DFT results

r2SCAN meta-GGA predicts that BaCaP in No. 129 has an E_form of -1.0 eV atom⁻¹.